Within HSE06+D3(BJ), CsAs4N3O6 (space group P6/mmm) is found to have a threshold energy for strong absorption (10 per micrometer) of 4.939 eV, a R(589 nm) of 9.806 %, a refractive index at a wavelength of 589 nm of 1.912, a k (589 nm) of 0.000, a refractive index at a wavelength of 193 nm of 2.115 and a k (193 nm) of 1.011.